S1 Se3 Ta1 W1 (space group P-3m1), P incorporated on the Se sublattice (P<sub>Se</sub>) (site 2 of 3), substituted fraction x = 1/18 / MS-PBEl (remark: doubtful: it includes the strain energy of another functional's geometry) / energy of substitution: 1.35 eV
Cs2IrClBr5 (space group I4mm), Fe substituting for Ir, 1 in 4 / DFT-LDA (remark: doubtful: it includes the strain energy of another functional's geometry) / energy of substitution: 0.00 eV
Ga5 La1 Pd1 (space group P4/mmm), Ce incorporated on the La sublattice (Ce<sub>La</sub>), substituted fraction x = 1/4 / DFT-LDA (remark: doubtful: it includes the strain energy of another functional's geometry) / energy of substitution: -0.04 eV
Ag1 La1 Pt4 (space group F-43m), Ni incorporated on the Pt sublattice (Ni<sub>Pt</sub>), substituted fraction x = 1/16 / MS0 (remark: doubtful: it includes the strain energy of another functional's geometry) / energy of substitution: 0.67 eV
C4 Mo5 N4 Ta3 (space group Cm), P incorporated on the C sublattice (P<sub>C</sub>) (site 3 of 3), substituted fraction x = 1/8 / HSE06 hybrid DFT / energy of substitution: 1.10 eV
Fe1 La2 Li1 O6 (space group R-3), In incorporated on the Li sublattice (In<sub>Li</sub>), substituted fraction x = 1/4 / mBEEF (remark: not the ground state; doubtful: it includes the strain energy of another functional's geometry) / energy of substitution: 0.91 eV
Gd2 Ge1 O5 (space group P2<sub>1</sub>/c), Na incorporated on the Ge sublattice (Na<sub>Ge</sub>), substituted fraction x = 1/4 / DFT (PBEsol) / energy of substitution: 5.17 eV
pentaniobium trisilicide (space group Fmmm), Ir incorporated on the Si sublattice (Ir<sub>Si</sub>) (10-fold site), substituted fraction x = 1/12 / TM (remark: doubtful: it includes the strain energy of another functional's geometry) / energy of substitution: 1.60 eV